Within DFT (r2SCAN), Pd4Ti3 (Cmcm, No. 63) is found to have a shear modulus μ of 44 GPa and an elastic modulus (E) of 121 GPa. Within DFT (r2SCAN), Fe3NiSi (P213, No. 198) is found to have a shear modulus μ of 84 GPa and an elastic modulus (E) of 219 GPa.